First-principles data

- Li$_{2}$CdSiSe$_{4}$ (I$\bar{4}$2m): DFT-PBEsol formation energy -0.80 eV per atom
- SrCaGe (P4/nmm): PBEsol+D3(BJ) calculated band-gap energy 0.33 eV
- Cd2Hg3STe4 (Cm), neutral Te vacancy (site 4 of 4), 30-atom cell: hybrid DFT (HSE06) calculated largest gap near E$_{F}$ 0.562 eV, calculated energy gap between occupied and unoccupied states 0.562 eV
- Hf$_{4}$Nb$_{2}$Al$_{3}$C$_{3}$ (C2/c), C$_{i}$ (q = 0), 24-atom supercell, referenced to the pure elements: DFT (r2SCAN) (remark: doubtful: the cell, or its vacuum, may be too small for this result) defect formation energy 1.08 eV
- HgZn2S2Te (Imm2): DFT-PBEsol G$_{H}$ 23.57 GPa, Young's modulus (Voigt–Reuss–Hill average) 62.67 GPa, ν$_{VRH}$ 0.329, longitudinal acoustic velocity (polycrystalline average) 3.886 km s⁻¹, polycrystalline shear wave velocity 1.961 km s⁻¹, Debye temperature Θ$_{D}$ from the average sound velocity 228.2 K
- Ti$_{2}$CoGa$_{3}$ (P6$_{3}$/mmc), (10$\bar{1}$0) face, 13.0 Å thick film: DFT (LDA) (remark: doubtful) vacuum work function 3.96 eV
- Pb5S3SeTe (Imm2), neutral Pb vacancy (site 1 of 5), 30-atom cell: DFT (r2SCAN) mean radial displacement of the defect's first coordination shell (positive outward) 0.157 Å, maximum displacement of a host atom from its unrelaxed position 0.210 Å
- Ba2CuAuO4 (P4/mmm), neutral Cu interstitial, 32-atom cell: BEEF-vdW (remark: doubtful) net spin magnetization integrated over the cell 0.001 μB
- SrCaCr2O8 (I-4m2), (100) surface, 11.1 Å film: hybrid DFT (HSE06) calculated band-gap energy 3.93 eV
- Pd$_{2}$AgTe$_{4}$ (I4$_{1}$/amd), Cl$_{Te}$, substituted fraction x = 1/16: DFT-PBEsol density of states N(E) averaged over approximately E$_{F}$ ± 0.4 eV 0.542 states/eV per atom
- Y$_{2}$Pt$_{6}$P (C2/m), Vac$_{Pt}$ (q = 0) (next to 1 P), 36-atom supercell, referenced to the pure elements: DFT-PBEsol defect formation energy 1.82 eV
- Au$_{8}$Ag$_{3}$In$_{2}$ (Cmmm), (110) face, 7.0 Å thick film: hybrid DFT (HSE06) (remark: doubtful: it includes the strain energy of another functional's geometry) surface energy γ 0.74 J/m^2
- Ni$_{2}$AuIn (I$\bar{4}$m2), (100) face, 7.6 Å thick film: DFT-PBEsol vacuum work function 4.65 eV
- Hg$_{2}$Zn$_{3}$S$_{4}$Se (I$\bar{4}$m2), (100) face, 7.9 Å thick film: hybrid DFT (HSE06) surface energy γ 0.31 J/m^2
- V2WFe (Fm-3m): SG4 bulk modulus K 255 GPa
- Fe$_{3}$Pt$_{4}$Ni$_{2}$ (C2/m), (100) face, 3.9 Å thick film: DFT (r2SCAN) mean NN distance 2.471 Å, z$_{max}$ − z$_{min}$ of the slab's atomic positions 2.583 Å, min. internuclear distance 2.333 Å
- NbMo$_{3}$Se$_{6}$Te$_{2}$ (P3m1), Se$_{i}$ (q = 0), 36-atom simulation cell: HISS density of states N(E) averaged over approximately E$_{F}$ ± 0.4 eV 0.190 states/eV per atom
- Zr6C2NSe3 (C2/m), I substituting for Se (site 1 of 2), 1 in 9: DFT-PBEsol substitutional energy 2.14 eV
- Pb$_{5}$S$_{4}$Te (Immm), (100) face, 8.5 Å thick film: DFT (r2SCAN) surface energy γ 0.27 J/m^2
- Li$_{4}$Sr$_{4}$Bi$_{3}$Sb (I4mm): hybrid DFT (HSE06) formation energy -0.99 eV per atom
- AgSe$_{2}$O$_{5}$ (P$\bar{1}$), Cu$_{Ag}$, substituted fraction x = 1/4: HSE06+D3(BJ) (remark: doubtful) calculated largest gap near E$_{F}$ 1.662 eV
- Mg$_{4}$CuIn (C2/c): WC (remark: doubtful: it includes the strain energy of another functional's geometry) formation energy -0.08 eV per atom
- TaCu2Zn3 (P4/mmm), (110) surface, 6.0 Å film: r²SCAN+SOC vacuum work function 4.51 eV
- BaSrMg$_{4}$ (F$\bar{4}$3m): r²SCAN+SOC density of states N(E) averaged over approximately E$_{F}$ ± 0.4 eV 0.779 states/eV per atom